Calculated properties

## rutile-type tungsten(IV) oxide, under biaxial strain of +2.4% in the (001) plane
DFT (PBE) results
elastic strain energy: 25.29 meV atom⁻¹
mean biaxial stress (tension positive): 14.80 GPa